Computed values

Task: estimate the ωB97M-V//r²SCAN+rVV10 with a CCSD(T) cluster correction result for the etch step (*O)SiF3 + HF(g) → *OH + SiF4(g) (HF breaking the last Si-O back bond, with a neighbouring group of the surface as the proton's relay; once the site has reacted with 1 HF) on hydroxylated low-quartz SiO2(0001) with 9.7 geminal Si-OH per nm² (in-plane supercell area: 1.44 nm2) (remark: r2SCAN+rVV10 missed its lab check on barriers; a higher saddle may lie on the way).
Answer: E(TS) − E(adsorbed state) 1.15 eV, ETS relative to the separated reactants 0.67 eV and activation energy of the reverse reaction, measured from the adsorbed products 1.29 eV

Task: estimate the r²SCAN+rVV10 result for the etch step (*N)2(*NH)SiH + HF(g) + H2O(g) → (*N)2SiHF···*NH2 + H2O(g) (HF adding across the Si-N back bond (to *NH), with H2O as the proton's relay) on β-Si3N4(0001) slab capped with 6.0 NH2/nm² and 6.0 NH/nm² (lateral cell size: 1.50 nm²) (remark: this method missed its lab check on barriers).
Answer: E_act (adsorbed reactants → TS) 0.82 eV, ETS (relative to separated reactants) -0.38 eV, activation energy of the reverse reaction starting from the adsorbed products 0.38 eV and max(E_later − E_earlier) over all pairs of states on the reaction pathway, desorption included 1.12 eV

Task: estimate the r²SCAN+rVV10 result for the ligand transfer F* + GeCl4 → Cl* + GeFCl3, which hands Cl to a top Zr atom (originally bonded to 5 F and 3 O) on F-covered monoclinic ZrO2(-111), 18.0 F atoms/nm² (in-plane supercell area: 1.33 nm2) (remark: this method missed its lab check on barriers; a higher saddle may lie on the way; the starting site has a lower form; the surface is metastable, as it has a lower form).
Answer: E(TS) − E(adsorbed state) 0.84 eV, ETS relative to the separated reactants 0.36 eV, activation energy of the reverse reaction, measured from the adsorbed products 0.08 eV and largest cumulative energy rise from any state to a later one on the reaction and desorption pathway 0.96 eV

Q: What does r²SCAN+rVV10 give for the reaction [C5H9O2]* + MoCl5 → Cl* + [C5H9O2]MoCl4* at a full inhibitor layer of pivalic acid (bound by tBuCOOH → C5H9O2* + ½ H2; 3.9 per nm²), less one molecule per cell, on clean TiN (100) facet (1.78 nm² periodic slab model) (remark: not checked against measurements; from a constrained structure, not a true saddle; the adsorbed precursor is ionized, so this holds only at about one per cell)?
A: The surface reaction barrier starting from the adsorbed state is 2.44 eV.

Task: estimate the ωB97M-V//r²SCAN+rVV10 result for the reaction CH3* + H* → CH4(g) (recombinative desorption) at two neighbouring top atoms (B-CH3 and Ga-H) on otherwise H-terminated GaN(0001) (θ(H) = 3/4, in-plane cell area 1.05 nm²) (remark: r2SCAN+rVV10 missed its lab check on barriers).
Answer: barrier height with respect to an intermediate 2.72 eV and Ea,rev (from an intermediate) 2.69 eV

Q: What does r²SCAN+rVV10 give for the ligand transfer F* + AlCl(CH3)2 → Cl* + AlF(CH3)2, which hands Cl to a top Al atom (originally bonded to 2 O and 2 F) on fluorinated α-Al2O3(0001), θ(F) = 10.2 nm⁻² (in-plane supercell area: 1.37 nm2) (remark: this method missed its lab check on barriers; a higher saddle may lie on the way; a lower path may exist; the starting site has a lower form)?
A: The E(TS) − E(adsorbed state) is 0.12 eV, the ETS relative to the separated reactants is -1.65 eV, the activation energy of the reverse reaction, measured from the adsorbed products is 0.38 eV and the largest cumulative energy rise from any state to a later one on the reaction and desorption pathway is 2.02 eV.

Task: estimate the ωB97M-V//r²SCAN+rVV10 with a CCSD(T) cluster correction result for the etch step (*Si)2(*SiH)SiH + H2O(g) → (*Si)2(*SiH)Si(OH) + H2(g) (H2O replacing H) on Si(100)-(2×1), with one H on each dimer atom (1.18 nm² cell) (remark: r2SCAN+rVV10 missed its lab check on barriers).
Answer: E(TS) − E(adsorbed state) 1.91 eV, ETS relative to the separated reactants 1.66 eV, activation energy of the reverse reaction, measured from the adsorbed products 2.27 eV and largest cumulative energy rise from any state to a later one on the reaction and desorption pathway 1.91 eV

Task: estimate the ωB97M-V//r²SCAN+rVV10 result for the etch step HCl(g) → Cl (on 1 Ti) + H (on 1 O) (HCl splitting its H-Cl bond, starting over Ti and O) on fluorinated anatase TiO2(001), with 4.7 terminal F per nm² (1.28 nm² cell) (remark: not checked against measurements).
Answer: E(TS) − E(adsorbed state) 0.25 eV, ETS relative to the separated reactants 0.03 eV, Ea,rev 0.65 eV and overall energy barrier (largest energy rise from any state to any later state) 0.25 eV

Q: What does r²SCAN+rVV10 give for the reaction P-O + H2O → P-OH + H-O of one molecule with one P-O bond in B- and P-doped silica glass with B:P:Si = 3:2:14 (simulated as Si28B6P4O75) (for the bond with the lowest-lying transition state identified) (remark: barely checked against measurements; the glass is a bond-switching model; probably about 0.2 eV too low, to judge by coupled cluster on molecules; a higher saddle may lie on the way; the H passes by way of another atom; includes the molecule's move from another atom, where it may react more easily)?
A: The E_act with respect to the molecule's most favorable state next to the bond is 1.26 eV.

Task: estimate the r²SCAN+rVV10 result for the etch step *Hf + *OH + HBr(g) → *Hf-Br + H2O(g) (HBr turning OH into H2O; once the site has reacted with 1 HBr) on unmodified (001) face of monoclinic-phase HfO2 (in-plane supercell area: 1.06 nm2) (remark: not checked against measurements; a higher saddle may lie on the way; a lower path may exist; the reference surface relaxed to a lower form; the saddle covers only a later part of the step; the surface is metastable, as it has a lower form).
Answer: E(TS) − E(adsorbed state) 0.44 eV, ETS relative to the separated reactants -0.24 eV and largest cumulative energy rise from any state to a later one on the reaction and desorption pathway 0.53 eV

Task: estimate the r²SCAN+rVV10 result for the reaction NH3(g) → NH2* + H* (dissociative adsorption; NH2 goes to the Si atom and H to the C atom) at an atom of a step's edge and a top atom bonded to it (bare Si and bare C) on H-precovered 4H-SiC(000-1) surface with bilayer steps, bare only where the reaction needs open sites (2.62 nm² simulation cell) (remark: this method missed its lab check on barriers).
Answer: barrier height referenced to the adsorbed state 0.55 eV, TS energy vs. separated reactants -0.90 eV and reverse reaction barrier 2.42 eV

Task: estimate the RPBE//r²SCAN+rVV10 result for the etch step (*Ge)GeI3 → *GeI + GeI2(g) (GeI2 leaving) on Ge(111) with a monolayer of H (one on each outermost Ge atom) (lateral cell size: 1.25 nm²) (remark: r2SCAN+rVV10 missed its lab check on barriers).
Answer: E_act 0.72 eV, activation energy of the reverse reaction starting from the adsorbed products 0.66 eV and max(E_later − E_earlier) over all pairs of states on the reaction pathway, desorption included 0.72 eV

Task: estimate the RPBE//r²SCAN+rVV10 result for the reaction Ru(EtCp)(dmpd) → Ru(EtCp)* + dmpd* (Ru(EtCp)(dmpd) = (2,4-dimethylpentadienyl)(ethylcyclopentadienyl)ruthenium) on bare Cu(111) (0.88 nm² cell) (remark: r2SCAN+rVV10 missed its lab check on barriers; a higher saddle may lie on the way; a structure isn't fully relaxed; crowded by its periodic images; the saddle covers only part of the step).
Answer: surface reaction barrier starting from the adsorbed state 2.16 eV and apparent activation energy relative to the separated reactants 2.68 eV

Q: What does ωB97M-V//r²SCAN+rVV10 give for the reaction CH3* → CH2* + H* (decomposition of an adsorbed fragment; the group's H moves to a surface N atom that is three or more bonds from its site, and its C atom bonds to a surface Ga atom that is two bonds from its site) at two bonded surface atoms (Ga-CH3 and N-H) on otherwise bare GaN(10-10) (1.32 nm² simulation cell) (remark: r2SCAN+rVV10 missed its lab check on barriers)?
A: The ΔE‡ is 2.52 eV and the reverse reaction barrier is 2.36 eV.

Q: What does HSE06-D3(BJ)//r²SCAN+rVV10 give for the reaction Ge (adatom) + Al (top layer) → Ge (top layer) + Al (adatom) (an adatom's exchange into the top layer) on clean AlN(11-20) (1.07 nm² cell) (remark: not checked against measurements; a higher saddle may lie on the way)?
A: The ΔE‡ is 2.67 eV and the reverse reaction barrier is 1.55 eV.

Q: What does rev-vdW-DF2//r²SCAN+rVV10 give for the etch step Cl2(g) → Cl (held as an anion, near the surface but with no covalent bond to it) + Cl (on the site's own Ge and its neighbour Si), with the surface's Ge-Si (the named bond) parted (the first reaction of Cl2 near the Ge-Si dimer bond of (*Si)2(*SiCl)GeCl) on Si0.5Ge0.5(100)-(2×1), with one Cl on each dimer atom (at a site where one Si atom starts bonded to Cl at 2.04, Ge at 2.38, Ge at 2.39, Ge at 2.46 Å, 1.22 nm² cell) (remark: r2SCAN+rVV10 missed its lab check on barriers; another bond may react more easily; one random arrangement of the alloy)?
A: The E(TS) − E(adsorbed state) is 0.45 eV, the ETS relative to the separated reactants is 0.26 eV, the Ea,rev is 0.51 eV and the overall energy barrier (largest energy rise from any state to any later state) is 0.45 eV.